Crystal  Symmetry  System  Functional  Remark  Result
intermetallic Ta8CuAuGa2  P4212  2/2 SL  DFT (PBEsol)  -  formation enthalpy -0.11 eV per atom
ordered Mo0.5W0.5Si0.5Ge1.5  Amm2  1/1 SL  DFT (PBEsol)  -  formation enthalpy -0.22 eV per atom
MnCdSe2  P-3m1  1 + 1 superlattice  DFT (PBEsol)  -  computed bandgap 0.00 eV
ScTaIr2Sb2  Pmn21  -  DFT (r2SCAN)  -  conduction-band effective mass 0.60 m_0
intermetallic Fe2CoNi2Ir7  Cmmm  1/1 SL  DFT (PBEsol)  -  net spin moment 0.43 μB per atom
TaMnFe  Imma  -  v2-sregTM  -  computed bandgap 0.00 eV
intermetallic Y2Co3Ru3Ni4  P6/mmm  1/1 SL  DFT (PBEsol)  -  formation enthalpy -0.11 eV per atom
Sn3Pb3SeSTe4  Pm  1 + 1 superlattice  PET-OMat-S (machine-learned potential)  -  Voigt–Reuss–Hill shear modulus 15.41 GPa; VRH Young's modulus 39.76 GPa; highest zone-center phonon frequency of the computed cell 166.9 cm⁻¹; Poisson's ratio ν_H in the Hill approximation 0.290; isotropic aggregate V_P 2.763 km/s; polycrystalline transverse sound velocity 1.503 km/s
ordered Ba0.5Sr0.5C2  Cm  1/1 SL  rMS-RPBEl  -  formation enthalpy -0.09 eV per atom
intermetallic TaTi  P4/nmm  4/4 SL  DFT (LDA)  -  electronic DOS in a window of about ±0.4 eV centered on the Fermi energy 1.623 states/eV per atom
ordered Co2PtAl1.5Ga1.5  Pmmm  1/1 SL  SevenNet-0 (machine-learned potential)  doubtful: it relaxed to a cell whose proportions differ from the given one's by over 8%  formation enthalpy -0.58 eV per atom
Ta3Zn  Pm-3n  -  revTPSS  -  computed bandgap 0.00 eV
intermetallic Pd3Cd  P63/mmc  -  hybrid DFT (HSE06)  -  formation enthalpy -0.39 eV per atom
NbSeTe  -  sheet  rev-vdW-DF2  -  computed bandgap 0.00 eV
ordered Ta0.5Nb0.5MoC  P3m1  -  DFT (LDA)  -  electronic DOS in a window of about ±0.4 eV centered on the Fermi energy 0.385 states/eV per atom
TaNi3Ga2  P4/mmm  -  DFT (r2SCAN)  -  formation enthalpy -0.33 eV per atom